Simulation summary

Within rev-vdW-DF2//r2SCAN+rVV10, the reaction H* + H* → H2(g) (recombinative desorption; both atoms leave one Si atom) with both atoms from the first of two neighbouring top atoms that aren't dimerised (SiH-H and SiH-H) on H-covered Si(001)-2×1, strained by +3.0% in its plane (2.51 nm² cell) (remark: not checked against measurements) is found to have a reaction energy ΔE_r to the isolated products of 1.59 eV and a surface reaction energy excluding product desorption of 1.72 eV.
Within RPBE//rev-vdW-DF2, dissociation of adsorbed SiH2Br into SiHBr* and H* on Si-terminated Mo3Si(110) (remark: not checked against measurements) is found to have a reaction energy at infinite separation of the adsorbed species of 0.13 eV.
Within ωB97M-V//r2SCAN+rVV10 with a CCSD(T) cluster correction, the reaction BH2* + H* → BH* + H2(g) (elimination from an adsorbed fragment; the group's H leaves with the other site's H) at the two atoms of one dimer (Ge-BH2 and Ge-H) on H/Si(001)-(2×1), H-covered everywhere but the reaction site (2.36 nm² supercell) (remark: not checked against measurements; other bonds change too; the initial surface has a lower form; the surface rearranged as it relaxed) is found to have a reaction energy ΔE_r to the isolated products of 1.26 eV and a surface reaction energy excluding product desorption of 1.23 eV.
The reaction Si-O + HF → Si-F + H-O of one molecule with one Si-O bond in amorphous SiOₓ with x = 1.5 (modelled as Si44O66) (at one 1.66 Å bond picked for a low transition state, with the attacked Si bonded to 3 O and 1 Si, and the leaving O to 2 Si at an angle of 121° to the bond) was studied in r2SCAN+rVV10 (remark: this method missed its lab check on reaction energies; the glass is a bond-switching model), where its reaction energy ΔE referenced to the isolated molecule and the bare glass, negative if favorable equals -0.43 eV.